formula & space group & case & theory & electron affinity χ [eV] & lab value \\
\hline
ZnSiO₃ & C2/m, monoclinic & (100) slab, 17.8 Å thick film & PBE & 4.91 & - \\
anatase-type ZrO₂ & I4₁/amd, tetragonal & (001) slab, 10.8 Å thick film & LDA & 3.32 & ZrO2 (phase not stated): electron affinity 2.4 eV \\
CaCd₂As₂ & P3̄m1, trigonal & (112̄0) slab, 6.6 Å thick film & HSE06 & 3.82 & - \\
NaSnN & P6₃mc, hexagonal & (112̄0) slab, 10.0 Å thick film & PBEsol & 2.76 & - \\
GaB₂N₃ & Imm2, orthorhombic & (100) slab, 6.8 Å thick film & PBEsol & 3.76 & - \\
ilmenite CdSnO₃ & R3̄, rhombohedral & (0001) slab, 20.0 Å thick film & vdW-DF-cx & 4.98 & - \\
wurtzite InP & - & (112̄0) slab, 6.3 Å thick film & r2SCAN & 4.13 & InP (F-43m): electron affinity 4.4 eV (approximate value) \\
PaSb₂ & - & (100)-oriented film, thickness ~9 Å, P replacing the outermost Sb atoms & PBEsol & 4.27 & - \\